Simulation summary

compound & system & functional & remark & total energy relative to the wurtzite structure [meV per formula unit] \\
\hline
GaN in the NaCl (B1) structure containing 33.3% magnesium and 16.7% tantalum on the metal sites & relaxed lattice parameters and positions (zero stress), one Ga₂₄Mg₁₆Ta₈N₄₈ SQS, no configurational averaging & DFT (r2SCAN) & the same calculation in r2SCAN+rVV10 missed its lab check & 258.0 \\
Zn-Nb codoped zincblende GaN with 16.7% and 8.33% of the cations replaced, respectively & relaxed lattice parameters and positions (zero stress), one Ga₃₆Zn₈Nb₄N₄₈ SQS, no configurational averaging & r2SCAN+rVV10 & not checked against measurements & 61.1 \\
layered hexagonal (held flat) Al0.75Sc0.25N with La on 2.08% of the cation sites & stress-free, one quasi-random Al35Sc12LaN48 cell & DFT (r2SCAN) & not checked against measurements & 151.3 \\
zincblende AlN with 16.7% Cr cation substitution & relaxed lattice parameters and positions (zero stress), one Al₄₀Cr₈N₄₈ SQS, no configurational averaging & HSE06 on r2SCAN+rVV10 geometries & not checked against measurements & 47.5 \\
layered hexagonal (held flat) ZnO with Mg on 66.7% of the cation sites & stress-free, one quasi-random Mg32Zn16O48 cell & DFT (r2SCAN) & not checked against measurements & -21.3 \\
rock-salt AlN doped with 6.25 at.% B (cation basis) & relaxed lattice parameters and positions (zero stress), one Al₄₅B₃N₄₈ SQS, no configurational averaging & HSE06 on r2SCAN+rVV10 geometries & the same calculation in r2SCAN+rVV10 missed its lab check & 350.2 \\
layered hexagonal (held flat) ZnO with Mg on 50% of the cation sites & stress-free, one quasi-random Zn24Mg24O48 cell & HSE06 on r2SCAN+rVV10 geometries & not checked against measurements & 31.3 \\
AlN in the NaCl (B1) structure containing 25% zinc and 25% zirconium on the metal sites & relaxed lattice parameters and positions (zero stress), one Al₂₄Zn₁₂Zr₁₂N₄₈ SQS, no configurational averaging & r2SCAN+rVV10 & this method missed its lab check & 212.8 \\